DFT results

CuRhZr (No. 62) by r²SCAN => logarithmic mean energy of the phonons that couple in r2SCAN 11.9 meV, London penetration depth without defects in r2SCAN 58 nm, coherence length without defects in r2SCAN 911 nm, product of λ and the phonons' mean square energy in r2SCAN 101 meV², depairing current density without defects 3.2 MA/cm²
Al2GeSe (I-42d) by Boltzmann equation in r2SCAN+rVV10 => share of the lattice thermal conductivity that is tunnelling between modes at 300 K by the Boltzmann equation in r2SCAN 1.12 %, ratio of the best direction's lattice thermal conductivity to the worst's at 300 K by the Boltzmann equation in r2SCAN 1.07, lattice thermal conductivity in its worst direction at 300 K by the Boltzmann equation in r2SCAN 22.77 W/(m K), mean width of the phonons, as a share of their frequency, at 300 K by the Boltzmann equation in r2SCAN 0.74 %, mean lattice thermal conductivity in r2SCAN with dispersion forces at 300 K 23.8 W/(m K)
Sr6HfO8 (Fm-3m), (111) surface by r²SCAN => surface energy 1.25 J/m²
SnLa4Te3 (No. 139) by r2SCAN+rVV10 => shear modulus 31 GPa, Young's modulus 78 GPa